Computed values

At the ensemble Monte Carlo (on r2SCAN's valleys corrected by HSE06) level, ordered Mg0.5Hg0.25Zn0.25Te [#82] (bands: hse06, direction: fastest, kelvin: 300, field: 100, length: 50) shows an electron vd,max of 1.19 10⁷ cm/s, a field E at which electron vd reaches 90% of v_max of 20 kV/cm, an electron peak-velocity field of 28 kV/cm, a drop in electron drift velocity from its peak to its value at twice the peak field of 24 %, an electron vd (100 kV/cm) of 0.73 10⁷ cm/s and an electron ⟨E⟩ at 100 kV/cm of 0.456 eV. According to ensemble Monte Carlo (on r2SCAN's valleys corrected by HSE06), AgMgBe2AlTe5 [#1] (bands: hse06, direction: fastest, kelvin: 300, field: 100, length: 50) has an electron vd,max of 0.86 10⁷ cm/s, a field E at which electron vd reaches 90% of v_max of 100 kV/cm, a drop in electron drift velocity from its peak to its value at twice the peak field of 14 %, an electron vd (100 kV/cm) of 0.77 10⁷ cm/s, an electron ⟨E⟩ at 100 kV/cm of 0.076 eV and an electron ⟨v⟩ over the first 50 nm travelled at F = 100 kV/cm of 0.76 10⁷ cm/s. According to ensemble Monte Carlo (on r2SCAN's valleys corrected by HSE06), PbSn3O8 [#148] (bands: hse06, direction: fastest, kelvin: 300, field: 300, length: 50) has an electron vd,max of 2.81 10⁷ cm/s, a field E at which electron vd reaches 90% of v_max of 130 kV/cm, an electron ⟨v⟩ over the first 50 nm travelled at F = 300 kV/cm of 3.61 10⁷ cm/s and a μe along the field (Monte Carlo) of 380 cm²/Vs. According to ensemble Monte Carlo (on r2SCAN's valleys corrected by HSE06), zinc-blende scandium monophosphide (bands: hse06, direction: fastest, kelvin: 300, field: 100, length: 50) (remark: still rising where the simulation ends) has an electron vd,max of 0.70 10⁷ cm/s. At the ensemble Monte Carlo (on r2SCAN's valleys corrected by HSE06) level, NiAs-type magnesium telluride (bands: hse06, direction: fastest, kelvin: 300, field: 100, length: 50) (remark: with couplings borrowed from higher states) shows an electron vd,max of 1.31 10⁷ cm/s, a field E at which electron vd reaches 90% of v_max of 65 kV/cm, an electron peak-velocity field of 87 kV/cm, a drop in electron drift velocity from its peak to its value at twice the peak field of 25 %, an electron vd (100 kV/cm) of 1.28 10⁷ cm/s and an electron ⟨E⟩ at 100 kV/cm of 0.457 eV. According to ensemble Monte Carlo (on r2SCAN's valleys corrected by HSE06, with an input set by hand), AgGa2AsS2 [#115] (bands: hse06, direction: fastest, kelvin: 300, field: 100, length: 50, height: 0.77) (remark: with an input chosen by hand) has an electron vd,max of 1.98 10⁷ cm/s, a field E at which electron vd reaches 90% of v_max of 19 kV/cm, an electron peak-velocity field of 25 kV/cm, a drop in electron drift velocity from its peak to its value at twice the peak field of 29 %, an electron vd (100 kV/cm) of 0.97 10⁷ cm/s and an electron ⟨E⟩ at 100 kV/cm of 0.791 eV.